Computed values

- tetragonal copper dialuminide in #140, P_i migration, along the slowest direction, in the (001) plane: r2SCAN + harmonic transition-state theory (remark: not checked against measurements; most of the impurity would be trapped at vacancies, so a measured diffusivity would be lower) log10 diffusivity (m²/s, T = 100 °C) -26.3, log10 diffusivity (m²/s, T = 400 °C) -17.2, log10 diffusivity (m²/s, T = 800 °C) -12.9, apparent activation energy of the diffusion coefficient at 400 °C 1.51 eV, log₁₀[D₀/(m² s⁻¹)] at 400 °C -5.8